first transition state in the aqueous cleavage of the Si-B bond of SiH2(OH)-BH3⁻ (a cluster model of boron-doped silicon) by water (helped by NH3), 3 further explicit waters, etchant at 1 mol/L, direct path with no adduct; at this point: 2 H transfers by B3LYP-D4/C-PCM -> Si–B(leaving group) distance 2.016 Å, magnitude of the imaginary wavenumber 487 cm⁻¹